Compound & Space group & System & Method & Remark & Result \\
\hline
BN & F-43m & C on B's site next to Mg on B's site, in its lowest form at each charge & DD-r2SCAN & not checked against measurements & P$_{min}$ (q = +1, E$_{F}$ at VBM), lowest principal value of the elastic dipole tensor P$_{ij}$ (P > 0 for expansion) 18.3 eV; middle of the three eigenvalues of the elastic dipole P, charge state q = +1, Fermi level pinned at the VBM, P > 0 for expansion 22.2 eV; maximum eigenvalue of the elastic dipole tensor P$_{ij}$ for q = +1 and E$_{F}$ = E$_{VBM}$ (positive = expansive) 24.1 eV \\
hydroxylated hexagonal La$_{2}$O$_{3}$(0001) with a surface OH concentration of 10.0 × 10¹⁴ cm⁻² & - & Si atom (in SiH2; bonded to 2 H, and to 2 O of the surface) of reacted SiH2Cl2 (split into SiH2 (on O) and 2 × Cl (on La)), coverage = 0.83/nm2 & r2SCAN ΔSCF on r2SCAN+rVV10 geometries & its lab check passed, but had no case like this; one of several forms of this termination; the surface is metastable, as it has a lower form; other products may be lower; a little less sure, as it converged slowly & Si 2p3/2 BE (vs. E$_{vac}$ of the adsorbate-free surface, one-point calibration to experiment) 106.26 eV \\
Si monovacancy in the vicinity of the Si$_{0.75}$Ge$_{0.25}$(001)/SiO$_{2}$ interface with Si$_{0.75}$Ge$_{0.25}$ biaxially strained to the Si lattice parameter & - & 5.0 Å from interface 1 on the Si$_{0.75}$Ge$_{0.25}$ side, at a site with 1 Ge and 3 Si nearest neighbours & hybrid DFT (HSE06) & one site in one model & net spin moment, q = +1 1 μB; shortest distance between neighboring atoms across the vacancy, Si-Ge, charge state +1 2.76 Å; highest Hirshfeld atomic spin density, on Si, q = +1 0.49 μB \\
diffusion of the pair of substitutional Mn and a vacancy on Ni sites along the (110) twin boundary in MnP-type NiSi & - & - & DFT-PBEsol & not checked against measurements & energy of the defect at the boundary minus that of the same defect in bulk NiSi -0.44 eV \\
β-Si$_{3}$N$_{4}$(0001) surface with 6.0 NH$_{2}$ groups and 6.0 NH groups per nm² & - & etch step (*N)2Si(OH)2 + HF(g) → (*N)SiF(OH)2 + *NH (HF breaking the Si-N back bond; once the site has reacted with 1 H2O; the site also has a dative bond to *NH2), periodic slab with a lateral area of 1.50 nm² & HSE06-D3(BJ)//r2SCAN+rVV10 & r2SCAN+rVV10 missed its lab check on barriers; a higher saddle may lie on the way; a lower path may exist; includes the relief of any strain from the step before & activation barrier relative to the adsorbed reactants 1.41 eV; E(TS) − E(separated reactants) 0.61 eV \\
the gas-phase dissociative ionization e⁻ + Ta(NtBu)(NMe2)2 → Ta(NtBu)(NMe2) + NMe2⁺ (rearranged) + 2 e⁻ & - & - & ωB97M-V//ωB97X-D3(BJ) & not checked against measurements & reaction threshold energy from thermochemistry at 0 K 9.69 eV \\
α-cristobalite SiO$_{2}$(101) surface with 4.9 single silanol groups/nm² & - & reaction O-SiMe2(OMe)* + H2O → O-SiMe2(OH)* + MeOH (co-reactant's ligand exchange; following O-H* + SiMe2(OMe)2 → O-SiMe2(OMe)* + MeOH; the grafted Si is bonded to one O of the surface), periodic cell with a 1.63 nm² cross section & transition-state theory on HSE06-D3(BJ)//r2SCAN+rVV10 with a CCSD(T) cluster correction & r2SCAN+rVV10 missed its lab check on barriers; a higher saddle may lie on the way & log10 of the pseudo-first-order rate constant (s⁻¹) for reaction of a free site with the gas at 1 Torr and 100 °C -9.0; log10 of the pseudo-first-order rate constant (s⁻¹) for reaction of a free site with the gas at 1 Torr and 200 °C -6.9; log10 of the pseudo-first-order rate constant (s⁻¹) for reaction of a free site with the gas at 1 Torr and 300 °C -5.5; log10 of the pseudo-first-order rate constant (s⁻¹) for reaction of a free site with the gas at 1 Torr and 400 °C -4.6; log10(k/s⁻¹) from the adsorbed state at 100 °C -7.6; log10(k/s⁻¹) from the adsorbed state at 200 °C -3.6 \\
bare C54-TiSi2(001) & - & O atom (in C3CoO3; bonded to C) of reacted Co(CO)3(NO) (split into C3CoO3 (on Si and Ti), N (on Si and Ti) and O (on Si and Ti)), coverage 0.64 per nm² & PBEsol ΔSCF on r2SCAN+rVV10 geometries & not checked against measurements; the thin slab distorts; the surface is metastable, as it has a lower form; other products may be lower & ΔBE(O 1s) vs. O bonded to C in Co(CO)$_{3}$(NO)(g) (adsorbate-free surface work function Φ added) -3.63 eV \\
hydrogen-passivated Si(100)-2×1 surface with one hydrogen atom on each dimer atom & - & etch step (*Si)2(*SiH)Si(OCH3) + HCl(g) → (*Si)2SiCl(OCH3) + *SiH2 (HCl breaking the Si-Si dimer bond), periodic slab with a lateral area of 1.18 nm² & r2SCAN+rVV10 & its k-points omit Γ, so the gap may be too wide & E$_{HOMO}$ (slab, before reaction, vs. vacuum) -5.19 eV; E$_{LUMO}$ (slab, before reaction, vs. vacuum) -3.55 eV \\
thermal ALD of TiSi on Si-terminated TiSi(210) (axes b < c < a) from TiCpCl3, then SiH4 & - & doses: 10 Pa for 2 s then 100 Pa for 10 s, with 5 s purges & a mean-field microkinetic model on RPBE//rev-vdW-DF2 (worse than guessing on published processes) & this model missed its lab check; the model has no sink for the precursor's carbon, so any that stays limits growth; some by-products' volatility is assumed; no growth of TiSi, with solid SiC favoured; that may be false, as this functional puts deposition too far uphill & net Si growth per cycle at 200 °C 0.00 atoms/nm²; net Ti growth per cycle at 200 °C 0.00 atoms/nm² \\
gaseous CrCp(OH)⁻ & - & anion of: (cyclopentadienyl)(hydroxo)chromium & ωB97M-V//ωB97X-D3(BJ) & - & 2S+1 (ground state) 6 \\
BAs:Si (F-43m, N_Si = 5.7×10²⁰ cm⁻³, 1.56% of As sites) & - & periodically repeated neutral dopants, lattice constants fixed at the undoped r2SCAN values, no SOC & HSE06 on r2SCAN geometries & not checked against measurements & hole–dopant scattering potential (rms matrix element × cell volume) for states 0.57 Å⁻¹ apart and 0.35 eV from the band edge 27 eV Å³ \\
fragmentation CH$_{2}$OH(a) → CH$_{2}$(a) + OH(a) on (210)-oriented HfSi with silicon termination (axis convention b < c < a) & - & - & optB88-vdW//rev-vdW-DF2 & not checked against measurements & surface reaction energy ΔE, each adsorbate in its own cell -1.70 eV \\
CH$_{3}$NC(CH$_{3}$)NCH$_{2}$ adsorbate on the Co/Si-terminated CoSi$_{2}$(110) facet & - & - & rev-vdW-DF2 & - & zero-point energy change on adsorption (ΔZPE) 0.1 eV; adsorbate net charge from Bader charge analysis -1.24 e; adsorbate-induced work function change, one adsorbate per 1.21 nm² -1.06 eV; highest unscaled harmonic adsorbate frequency ω$_{max}$ 3065 cm-1 \\
an Al vacancy near the interface of SiO2 on the polar faces of Al0.25Ga0.75N & - & 3.1 Å into the Al0.25Ga0.75N from interface 1, the metal face, (0001), of Al0.25Ga0.75N against SiO2, at a site bonded to 4 N, Fermi level at the VBM of Al0.25Ga0.75N, against fcc Al & DFT (r2SCAN) & one site in one model; includes a wider rearrangement of the stack; not converged with the cell's size; not checked against measurements & formation energy (q = -3) 12.61 eV \\
4H-SiC & - & nearest-neighbor Ga$_\text{Si}$–F$_\text{i}$ pair, 4H polytype, charge 0, Cs symmetry, atom: the defect's F, with 1 C and 1 Ga as neighbours & PBEsol at r2SCAN's lattice & - & Einstein frequency along the stiffest axis (all other atoms fixed) 730 cm-1 \\
AlAs (F-43m) at 6.25% Se occupancy of the As site (1.4×10²¹ Se atoms per cm³) & - & periodically repeated neutral dopants, lattice constants fixed at the undoped r2SCAN values, no SOC & DFT (r2SCAN) & not checked against measurements & Fermi energy measured from the bottom of the conduction band in the dopant-free host with as many added electrons and a uniform neutralizing background 0.490 eV \\
Ag diffusion along the coincidence interface of Cu(111) with N-terminated wurtzite AlN(000-1) & - & matched at 13:9 surface cells, rotated by 13.9°, AlN strained by -2.2% and -2.2% & RPBE & the same calculation in r2SCAN missed its lab check; an idealized interface; the cell's two interfaces act on each other across the thin layer & total activation energy for diffusion along [$\bar{1}$01] 0.82 eV; total activation energy for diffusion along [1$\bar{2}$1] 0.82 eV; activation energy difference relative to bulk diffusion, along the easiest direction -0.75 eV; segregation-corrected activation energy difference, Q$_{gb}$ + E$_{seg}$ − Q$_{bulk}$ (easiest direction) -1.03 eV \\
tetragonal Al$_{2}$SbAs & No. 115 & Ta$_\text{Al}$ center, ordered phase of the alloy & DD-RSH-CAM & spin-orbit coupling matters here, and is left out; less sure for a partly filled d or f shell & transition level ε(1+/0) measured from the VBM 0.57 eV; transition level ε(1+/0) measured down from the CBM 0.86 eV \\
a-GaZnO (Ga:Zn = 1:1) & - & H atom (neighbours Ga at 1.59 Å (which has 3 O), Zn at 2.18 Å (3 O); nearest O at 2.81 and 2.85 Å) at an O vacancy holding one H (charge -1; as H on metal; the missing O was bonded to 2 Ga and 1 Zn; nearest metals Ga at 1.9 Å, Zn at 2.1 Å, Ga at 2.6 Å, Zn at 3.0 Å and Zn at 3.1 Å) & HSE06 on r2SCAN geometries & such values missed their lab check, which had only other elements; a learned potential made the glass; metals trap two of the electrons & ²H QCC (C_Q) 0.071 MHz; quadrupolar asymmetry parameter η$_{Q}$ 0.09 \\
bare monoclinic HfO2(-111) & - & band of the rock of CH3 bonded to Si (mixed with the antisymmetric Si-C stretch of CH3 bonded to Si; the 2nd highest in wavenumber of 3 such; 2 modes per cell) at the reacting site after the step SiMe3Cl → SiMe3* + Cl*, 1.3 nm² cell & DFT-PBEsol & not checked against measurements; the product may have lower forms; rough, from few k-points & absolute IR intensity A per cell (E ∥ surface, both directions summed) 93 km/mol \\
outward F diffusion at the Si-terminated h-MoSi$_{2}$(10$\bar{1}$1) surface & - & 4 F adatoms per cell (5.6 nm⁻²), the most weakly bound one resurfacing from its preferred site at most 2.15 Å deep to its preferred surface site while the rest remain adsorbed & BEEF-vdW on rescaled rev-vdW-DF2 geometries & not checked against measurements; metastable, as a structure with a displaced host atom lies lower; the saddle leads to a state with another adatom moved; not the effective barrier, as the route passes a lower minimum that would trap the atom & transition-state energy relative to the initial state, excluding zero-point energy 0.22 eV \\
amorphous InGaZnO4 (cooled at 3 K/ps) & - & Ga atom (bonded to 4 O; 3.06 Å from the defect) at an O vacancy with one H 2.2 Å away (charge -1; as H on metal; the missing O was bonded to 2 Ga and 1 Zn; the metals nearest to the vacant site are Ga at 1.6 Å, Ga at 1.6 Å, Zn at 2.1 Å, Ga at 3.2 Å and Zn at 3.4 Å) & LAK on r2SCAN geometries & such values missed their lab check; a learned potential made the glass; metals trap two of the electrons, and in HSE06 such forms are almost never as stable as charge +1; the sign means little, as η is near 1 & C_Q (e²qQ/h) of ⁷¹Ga -14.6 MHz \\
amorphous In-Zn oxide (In:Zn = 1:3) & - & O atom (bonded to 1 In and 3 Zn; 3.00 Å from the defect) at an O vacancy holding one H (charge -1; as H on metal; the missing O was bonded to 2 In and 2 Zn; nearest metals Zn at 1.9 Å, In at 1.9 Å, Zn at 2.1 Å, In at 2.4 Å and Zn at 2.7 Å) & DFT (r2SCAN) & such values missed their lab check; a learned potential made the glass; it may ionize in a larger cell; metals trap two of the electrons, and in HSE06 such forms are almost never as stable as charge +1 & oxygen-17 quadrupolar coupling C_Q 2.56 MHz; quadrupolar asymmetry parameter η$_{Q}$ 0.29 \\
ordinary near-interface As–As bond in Al$_{2}$O$_{3}$/GaAs(001) (As-terminated substrate) & - & 1.0 Å into the GaAs from interface 1, the upper As-terminated (001) face of GaAs against Al2O3, total charge 0, reaction: As-As + NH3 → As-NH2 + H-As & hybrid DFT (HSE06) & one path at one site in one model; not checked against measurements & energy barrier from the initial state to the transition state 2.15 eV \\
reaction Pt(CH3)3(Cp)* → Pt(CH3)2(Cp)* + CH3* on Si-terminated PtSi(011) (axes b < a < c) precovered with 17.7 Pt per nm² & - & simulation cell of 1.58 nm² in the surface plane & rev-vdW-DF2 & this method missed its lab check on clean surfaces' barriers; the barrier may be far too high, as the path may not begin at the reactant's lowest pose & transition-state level on the energy profile, with the gas-phase reactant as zero -0.99 eV \\
Mg and Ti co-doped wurtzite AlN (8.33% and 8.33% of cation sites, respectively) & - & uniform switching path through layered-hexagonal, (0001) film, ε$_{biax}$ = -1%, one quasirandom Al$_{40}$Mg$_{4}$Ti$_{4}$N$_{48}$ cell & DFT (LDA) & the same calculation in r2SCAN+rVV10 missed its lab check; real films switch at far lower fields & homogeneous-switching coercive field from the path's steepest slope, forward 33.2 MV/cm; theoretical intrinsic coercivity from the steepest slope of the polarization-reversal path, backward 31.9 MV/cm \\
a-InGaO (In:Ga = 1:5) & - & O atom (of a hydroxyl; neighbours Ga at 1.93 Å (which has 4 O), Ga at 2.03 Å (5 O), In at 2.46 Å (6 O); H at 0.997 Å; 1.0 Å from the defect) at interstitial H (charge +1; as a hydroxyl; nearest metals Ga at 2.5 Å, In at 2.6 Å, Ga at 2.6 Å, Ga at 2.7 Å and In at 2.8 Å) & r2SCAN with a full core hole & such values missed their lab check; a learned potential made the glass & O K-edge absorption onset shift relative to the same atom without the defect 1.73 eV; E$_{centroid}$(with defect) − E$_{centroid}$(without defect) for the same atom's O K-edge absorption 0.80 eV \\
initially bare diamond(100), with symmetric dimers (2×1), after adsorbing 4.0 HCl per nm² & - & reaction HCl(g) → HCl(surface, split or whole), 1.01 nm² cell & r2SCAN+rVV10 & this method missed its lab check on metals; r2SCAN+rVV10's magnetism here may be an artefact & coverage-averaged reaction energy, 0 → this coverage -3.47 eV; average reaction energy from 1.0 per nm² to this coverage -3.48 eV \\
GaSb & - & V$_\text{Ga}$ center, total spin moment of 2 μB in the -1 charge state and 1 μB in the -2 charge state & DD-r2SCAN & the spin is unsure; depends on the cell's size & transition level ε(1-/2-) measured from the VBM 0.32 eV; transition level ε(1-/2-) measured down from the CBM 0.39 eV \\
bare GaN(10-10) & - & ordered monolayer of the phosphonic acid C6H6F9O3P (R-PO(OH)2 → RPO3H* + H*, R = 1H,1H,2H,2H-perfluorohexyl, H* on a surface anion) & r2SCAN+rVV10 on rev-vdW-DF2 geometries & this kind of calculation missed its lab check; at one density or more, protons moved, so the layer isn't quite the equation's product & surface coverage that minimizes the energy per molecule (out of 2.03, 2.43 and 3.04) 2.03 molecules/nm² \\
Ge(100)-(2×1), with one Cl on each dimer atom & - & O atom (in O4Ru; bonded to Ru) of reacted RuO4 (inserted into a surface bond), coverage 0.78 per nm² & HSE06 ΔSCF on r2SCAN+rVV10 geometries & not checked against measurements; other products may be lower; less sure, as electrons probably drifted into a level that the hole pulls down & O 1s core-level shift (CLS) from the line of O bound to Ru in gas-phase RuO$_{4}$ -2.87 eV \\